| Formula | Space group | Functional | Remark | Formation energy per atom [eV atom⁻¹] |
|---|---|---|---|---|
| Al3 As3 Ga4 Sb4 | R3m | HSE06 | doubtful: it includes the strain energy of another functional's geometry | -0.36 |
| ZrSnO4 | Cmmm | PBEsol | - | -2.63 |
| As1 Ca4 Li2 Na2 P2 Sb1 | Pm | PET-MAD-S 1.6 (machine-learned potential) | - | -1.03 |
| Bi1 Sc1 Se3 | P21/m | r2SCAN | - | -1.18 |